| crystal | space group | functional | remark | net magnetic moment μ [μB per atom] |
|---|---|---|---|---|
| CoIrSb6 | Pccm | r2SCAN | - | 0.00 |
| Ca3Ga3Ni2 | Cmcm | r2SCAN | - | 0.00 |
| Ba4As2Se | I-42d | r2SCAN+rVV10 | - | 0.00 |
| Ca9Pd | P63/mcm | r2SCAN | the magnetic order is undecided | 0.00 |
| Sc2ZrN2 | Immm | r2SCAN | - | 0.00 |
| BaPTe3 | P21/c | r2SCAN | - | 0.00 |
| Mo2Ga3Al7 | P321 | r2SCAN | - | 0.00 |
| Cs2AuPO4 | C2/m | r2SCAN | - | 0.00 |
| Dy2Ge6Se9 | R-3m | r2SCAN+rVV10 | 4f moments left out | 0.00 |
| Hf2InIr4Sn | P4/mmm | PBEsol | - | 0.00 |
| In3O9VZn2 | Cm | HSE06 | - | 0.00 |
| AlNScY2 | P4/mmm | r2SCAN | - | 0.00 |